{"formula": "Sr2MgPt2Al", "sg": "Ibam, No. 72", "xc": "r2SCAN meta-GGA", "Pt 5d electron count per atom (filled states)": 9.4, "occupied Pt 5d band center relative to the Fermi level [eV]": -3.35, "Al 3p electron count per atom (filled states)": 2.3, "occupied Al 3p band center relative to the Fermi level [eV]": -3.62}
{"formula": "AgTaS3", "sg": "Pnma, No. 62", "xc": "r2SCAN meta-GGA", "Ag 4d electron count per atom (filled states)": 9.7, "occupied Ag 4d band centre relative to the VBM [eV]": -3.48, "Ta 5d electron count per atom (filled states)": 3.6, "S 3p electron count per atom (filled states)": 4.6, "occupied S 3p band centre relative to the VBM [eV]": -2.84}
{"formula": "BaZnAs2", "sg": "Cmcm, No. 63", "xc": "r²SCAN+rVV10", "As 4p electron count per atom (filled states)": 4.3, "occupied As 4p band center relative to the Fermi level [eV]": -2.92}
{"formula": "Na2TcH9", "sg": "P-62m, No. 189", "xc": "r2SCAN meta-GGA", "Tc 4d electron count per atom (filled states)": 6.2, "occupied Tc 4d band centre relative to the VBM [eV]": -1.72, "H 1s electron count per atom (filled states)": 1.2, "occupied H 1s band centre relative to the VBM [eV]": -1.74}
{"formula": "InGa2As3", "sg": "Cc", "xc": "r²SCAN+rVV10", "As 4s electron count per atom (filled states)": 1.5, "occupied As 4s band centre relative to the VBM [eV]": -10.90, "As 4p electron count per atom (filled states)": 3.7, "occupied As 4p band centre relative to the VBM [eV]": -2.91}
{"formula": "CuAuSe2S2", "sg": "P21/m, No. 11", "xc": "r2SCAN meta-GGA", "S 3p electron count per atom (filled states)": 4.5, "occupied S 3p band centre relative to the VBM [eV]": -4.00}
{"formula": "Ag4Te", "sg": "I4/m", "xc": "r2SCAN meta-GGA", "Ag 4d electron count per atom (filled states)": 9.9, "occupied Ag 4d band center relative to the Fermi level [eV]": -4.87, "Te 5s electron count per atom (filled states)": 1.9, "occupied Te 5s band center relative to the Fermi level [eV]": -11.92, "Te 5p electron count per atom (filled states)": 4.7, "occupied Te 5p band center relative to the Fermi level [eV]": -3.84}
{"formula": "Sc8Te4Se3S", "sg": "R-3m", "xc": "r2SCAN meta-GGA", "Sc 3d electron count per atom (filled states)": 2.0, "occupied Sc 3d band center relative to the Fermi level [eV]": -2.89, "Te 5s electron count per atom (filled states)": 1.7, "occupied Te 5s band center relative to the Fermi level [eV]": -12.48, "Te 5p electron count per atom (filled states)": 4.7, "occupied Te 5p band center relative to the Fermi level [eV]": -4.06}
{"formula": "NaPbBi", "sg": "Cmc21", "xc": "r²SCAN+rVV10", "Bi 6p electron count per atom (filled states)": 3.5, "occupied Bi 6p band center relative to the Fermi level [eV]": -2.31}
{"formula": "Ti6MnAs2", "sg": "P-62m, No. 189", "xc": "r2SCAN meta-GGA", "Ti 3d electron count per atom (filled states)": 3.0, "occupied Ti 3d band center relative to the Fermi level [eV]": -1.56, "Mn 3d electron count per atom (filled states)": 5.9, "occupied Mn 3d band center relative to the Fermi level [eV]": -2.22, "As 4s electron count per atom (filled states)": 1.6, "occupied As 4s band center relative to the Fermi level [eV]": -11.96}
{"formula": "TlPb2SbO6", "sg": "C2/c, No. 15", "xc": "r2SCAN meta-GGA", "Tl 6s electron count per atom (filled states)": 0.8, "occupied Tl 6s band centre relative to the VBM [eV]": -5.88, "Tl 6p electron count per atom (filled states)": 0.8, "occupied Tl 6p band centre relative to the VBM [eV]": -4.25, "Pb 6s electron count per atom (filled states)": 1.8, "occupied Pb 6s band centre relative to the VBM [eV]": -5.34}
{"formula": "chloroaniline", "sg": "Pnma, No. 62", "xc": "r²SCAN+rVV10", "C 2p electron count per atom (filled states)": 2.8, "occupied C 2p band centre relative to the VBM [eV]": -5.38, "H 1s electron count per atom (filled states)": 0.6, "occupied H 1s band centre relative to the VBM [eV]": -6.84, "N 2p electron count per atom (filled states)": 4.1, "occupied N 2p band centre relative to the VBM [eV]": -5.76}